First-principles data

[LDA (VWN)] In2Ni [Fm-3m], -1% equibiaxial strain in (001): calculated bandgap energy = 0.00 eV